First-principles data

Formula & Symmetry & Method & Mean Pb-site bond distance (CN = 3) [Å] \\
\hline
monoclinic Ca$_{2}$Fe$_{2}$Pb$_{2}$C & No. 12 & PBEsol & 2.571 \\